We ran hybrid DFT (HSE06) on an O vacancy with one extra H atom near the interface between (001)-oriented bixbyite In2O3 and an amorphous Al2O3 overlayer (0.0 Å deep in bixbyite-phase In2O3, relative to interface 1) (remark: one site in one model; the passivant doesn't stay bonded at the defect; a nearby site is lower; a lower state of another sort isn't counted; not checked against measurements) and found that its binding energy (positive if bound) relative to interstitial H 7.3 Å into the bixbyite In2O3 (Fermi level at the VBM of bixbyite In2O3) is -0.19 eV and its binding energy (positive if bound) relative to interstitial H 7.3 Å into the bixbyite In2O3 (Fermi level at mid-gap of bixbyite In2O3) is -0.19 eV.